r2SCAN+rVV10 predicts that one H2 molecule on free-standing monolayer 1H-WS2 with a vacancy of one W and three of its S neighbours (cut from the upper face) (in its physisorption well on the upper side) (remark: the defect has reconstructed, with an atom moved to another site; the molecule can also react with the sheet) has a H-H bond length in the molecule of 0.744 angstrom, a maximum displacement d$_{max}$ of any atom in the sheet of 0.01 angstrom and a net magnetic moment of 0.00 μB.

LAK on r2SCAN geometries gives an O atom (bonded to 2 Ga and 1 Zn; 2.66 Å from the defect) at an O vacancy with one H 2.0 Å away (charge -1; as H on metal; the missing O was bonded to 1 In and 2 Ga; the metals nearest to the vacant site are In at 1.5 Å, Ga at 2.0 Å, Ga at 2.6 Å, Zn at 3.3 Å and Ga at 3.4 Å) in a-InGaZnO (In:Ga:Zn = 2:3:1) (remark: such values missed their lab check; a learned potential made the glass; it may ionize in a larger cell; metals trap two of the electrons, and in HSE06 such forms are almost never as stable as charge +1) a C_Q (e²qQ/h) of ¹⁷O of 5.21 MHz.

binary-encounter-Bethe (BEB) theory on G0W0 levels//ωB97X-D3(BJ) predicts that gaseous InMe2(OH) (name: hydroxodimethylindium) (remark: not checked against measurements) has an electron energy at the ionization cross section maximum of 78 eV.

RPBE-D3(0) on r2SCAN+rVV10 geometries predicts that one Br atom on free-standing graphene with a four-atom hole (one C and its three neighbours) whose 6 rim atoms each carry one H (where the atom lands) has a net magnetic moment of 1 μB.